First-principles data

Crystal	Space group	System	Functional	Work function [eV]
ZrTiSe4	C2/m	sheet, 2 layers	rev-vdW-DF2	5.49
Hf1 Sb1 Ti2(001) surface	#63	3.9 Å thin film	MS-PBEl	3.85
Co1 P2 U1(100) surface	#129	5.5 Å thin film	PBEsol+SOC	3.79
Sb1 Sc5 Se5(100) surface	#12	17.3 Å thin film	PBEsol	3.78